{"compound": "substitutional P (for Al) at the NiAl/wurtzite-AlN (110)/(0001̄) coincidence interface, AlN N-terminated", "system": "solute on the most open Al site, one per 0.93 nm², 8:11 cell match, 12.4° rotation, AlN strain 3.7% and -2.7%", "method": "r2SCAN meta-GGA", "remark": "not checked against measurements; an idealized interface, with no sites tried inside the AlN", "ΔE_seg from a substitutional site in bulk NiAl (negative = attractive) [eV]": -0.11}